Simulation summary

When the aluminum-magnesium pair (Al_Si–Mg_Si) in beta-silicon nitride (charge 0, spin 1/2, about C1 symmetry, nucleus: Si with 4 N at 1.72 to 1.74 Å, 1.73 Å from the atom with the most spin, mean of 2 alike) is calculated with PBEsol on HSE06 geometries, the integrated spin magnetization in the atom's Voronoi volume is 0.001 electrons.

We ran DD-PBE0 on HSE06 geometries on a copper-on-hafnium substitution in hafnon (hafnium orthosilicate) (charge -1, spin 1, about C2v symmetry, nucleus: Si with 4 O at 1.61 to 1.63 Å, 2.67 Å from the atom with the most spin) and found that its integrated spin magnetization in the atom's Voronoi volume is -0.003 electrons.

We ran HSE06 on substitutional cobalt in germanium-I (at the measured lattice, charge 0, spin 1/2, about C3v symmetry, nucleus: Ge with 4 Ge at 2.45 to 2.47 Å, 3.97 Å from the atom with the most spin, mean of 6 alike) (remark: may be spin-contaminated) and found that its integrated spin magnetization in the atom's Voronoi volume is -0.024 electrons, its s-projected spin magnetization within the atom's PAW sphere is 0.001 electrons, its p-orbital spin population in the atom's PAW sphere is -0.015 electrons and its atomic d spin population ρ_d (PAW sphere) is -0.001 electrons.

When the nitrogen-nitrogen pair (N_O–N_O) in ordered Hf0.5Zr0.5O2 (space group Pc, monoclinic) (polar orthorhombic phase, Hf and Zr in alternate (001) planes, charge +3, spin 1/2, on the O site with 2 Hf and 1 Zr at a mean 2.11 Å and the O site with 2 Hf and 2 Zr at a mean 2.19 Å, about C1 symmetry, nucleus: Hf with 6 O at 1.96 to 2.35 Å and 2 N at 2.21 to 2.70 Å, 2.7 Å from the atom with the most spin) is calculated with DD-PBE0 on HSE06 geometries, the integrated spin magnetization in the atom's Voronoi volume is 0.031 electrons.

When a rhenium-on-titanium substitution in tetragonal STO (charge +1, spin 1, about C1 symmetry, nucleus: O with 1 Re at 1.91 Å, 1 Ti at 2.07 Å and 2 Sr at 2.71 to 2.72 Å, 1.91 Å from the atom with the most spin, mean of 2 alike) is calculated with r2SCAN on HSE06 geometries (remark: some of the distortion may be the host's own), the integrated spin magnetization in the atom's Voronoi volume is 0.072 electrons.

We ran HSE06 on the fluorine-zirconium pair (F_O–Zr_Hf) in ferroelectric orthorhombic hafnia (charge 0, spin 1/2, on the O site with 3 Hf at a mean 2.10 Å, about C1 symmetry, nucleus: F with 1 Zr at 2.21 Å, 2 Hf at 2.24 to 2.26 Å and 1 O at 2.45 Å, part of the defect, 2.21 Å from the atom with the most spin) (remark: the electron may be partly the host's own) and found that its integrated spin magnetization in the atom's Voronoi volume is 0.020 electrons and its p-orbital spin population in the atom's PAW sphere is 0.001 electrons.

When the platinum-sulfur pair (Pt_Si–S_Si) in c-silicon (charge -1, spin 1/2, about Cs symmetry, nucleus: Si with 4 Si at 2.36 to 2.39 Å, 4.03 Å from the atom with the most spin, mean of 2 alike) is calculated with HSE06 (remark: this charge is never the stable one), the integrated spin magnetization in the atom's Voronoi volume is 0.017 electrons, the s-projected spin magnetization within the atom's PAW sphere is 0.002 electrons and the p-orbital spin population in the atom's PAW sphere is 0.006 electrons.

We ran r2SCAN on HSE06 geometries on the germanium-nitrogen pair (Ge_Al–N_O) in α-aluminum oxide (charge +1, spin 1/2, about C1 symmetry, nucleus: Al with 5 O at 1.82 to 1.98 Å and 1 N at 2.05 Å, 2.05 Å from the atom with the most spin) and found that its integrated spin magnetization in the atom's Voronoi volume is 0.005 electrons.

We ran DD-PBE0 on HSE06 geometries on the silicon-oxygen pair (Si_La–O_i) in hexagonal lanthana (charge +2, spin 1/2, about Cs symmetry, nucleus: La with 7 O at 2.31 to 2.73 Å, 3.3 Å from the atom with the most spin, mean of 2 alike) and found that its integrated spin magnetization in the atom's Voronoi volume is 0.001 electrons.

When the nitrogen-selenium pair (N_As–Se_As) in zinc-blende gallium(III) arsenide (space group F-43m, cubic) (charge 0, spin 1/2, about Cs symmetry, nucleus: Ga with 1 N at 2.07 Å and 3 As at 2.49 to 2.50 Å, 3.29 Å from the atom with the most spin) is calculated with PBEsol on HSE06 geometries (remark: this charge is never the stable one; the cell is far too small for this state), the integrated spin magnetization in the atom's Voronoi volume is 0.022 electrons.

We ran DD-PBE0 on HSE06 geometries on a vanadium-on-silicon substitution adjacent to a carbon vacancy in 4H-silicon carbide (space group P6_3mc, hexagonal) (4H polytype, charge +2, spin 1/2, on the hexagonal site of C and the quasi-cubic site of Si, about Cs symmetry, nucleus: V with 3 C at 1.93 to 2.06 Å, part of the defect and with the most spin) and found that its integrated spin magnetization in the atom's Voronoi volume is 0.989 electrons.

We ran r2SCAN on HSE06 geometries on substitutional selenium in diamond (carbon) (charge -1, spin 1/2, about Cs symmetry, nucleus: C with 4 C at 1.52 to 1.56 Å, 2.54 Å from the atom with the most spin) (remark: this charge is never the stable one; probably depends on the cell's size) and found that its integrated spin magnetization in the atom's Voronoi volume is 0.012 electrons.

We ran PBEsol on HSE06 geometries on Mo on Zr's site in monoclinic ZrO2 (space group P21/c) (charge 0, spin 1, about C1 symmetry, nucleus: Zr with 7 O at 2.05 to 2.28 Å, 3.43 Å from the atom with the most spin) and found that its integrated spin magnetization in the atom's Voronoi volume is 0.010 electrons.

When F on O's site next to P on Si's site in ZrSiO4 (space group I41/amd) (charge -1, spin 1/2, about C1 symmetry, nucleus: O with 1 Si at 1.62 Å and 2 Zr at 2.21 to 2.24 Å, 5.65 Å from the atom with the most spin) is calculated with r2SCAN on HSE06 geometries (remark: this charge is never the stable one), the integrated spin magnetization in the atom's Voronoi volume is 0.010 electrons.

We ran HSE06 on an osmium-on-zinc substitution in wurtzite zinc(II) oxide (space group P6_3mc, hexagonal) (charge +1, spin 3/2, about Cs symmetry, nucleus: Os with 5 O at 1.96 to 2.25 Å, part of the defect and with the most spin) (remark: the ground state is unsure) and found that its integrated spin magnetization in the atom's Voronoi volume is 2.206 electrons, its s-projected spin magnetization within the atom's PAW sphere is 0.229 electrons, its p-orbital spin population in the atom's PAW sphere is 0.025 electrons, its atomic d spin population ρ_d (PAW sphere) is 2.018 electrons and its N_f↑ − N_f↓ in the atom's PAW sphere is -0.005 electrons.

We ran r2SCAN on HSE06 geometries on the calcium-hafnium pair (Ca_Y–Hf_Y) in bixbyite yttria (charge -1, spin 1/2, on the Y site with 6 O at a mean 2.28 Å and the Y site with 6 O at a mean 2.28 Å, about C1 symmetry, nucleus: Y with 6 O at 2.24 to 2.38 Å, 3.8 Å from the atom with the most spin) and found that its integrated spin magnetization in the atom's Voronoi volume is 0.143 electrons.

When the aluminum-hafnium pair (Al_Si–Hf_Si) in α-quartz silicon dioxide (space group P3_221, trigonal) (charge 0, spin 1/2, about C1 symmetry, nucleus: Si with 4 O at 1.60 to 1.62 Å, 3.48 Å from the atom with the most spin) is calculated with DD-PBE0 on HSE06 geometries (remark: HSE06, which gave the structure, may spread the hole too far), the integrated spin magnetization in the atom's Voronoi volume is -0.001 electrons.

We ran PBEsol on HSE06 geometries on Ga on Sn's site next to Nb on Sn's site in rutile SnO2 (space group P42/mnm) (charge +1, spin 1/2, about Cs symmetry, nucleus: Sn with 6 O at 2.05 to 2.09 Å, 4.85 Å from the atom with the most spin, mean of 2 alike) and found that its integrated spin magnetization in the atom's Voronoi volume is -0.001 electrons.

We ran PBEsol on HSE06 geometries on the germanium-vacancy pair (Ge_Al–V_Al) in wurtzite aluminum nitride (charge +1, spin 3/2, about Cs symmetry, nucleus: Al with 4 N at 1.87 to 1.88 Å, 1.88 Å from the atom with the most spin, mean of 2 alike) and found that its integrated spin magnetization in the atom's Voronoi volume is 0.003 electrons.

When a manganese-on-silicon substitution in disilicon dinitride oxide (space group Cmc2_1, orthorhombic) (charge +1, spin 1, about C1 symmetry, nucleus: Mn with 1 O at 1.68 Å and 3 N at 1.75 to 1.76 Å, part of the defect and with the most spin) is calculated with DD-PBE0 on HSE06 geometries, the integrated spin magnetization in the atom's Voronoi volume is 2.010 electrons.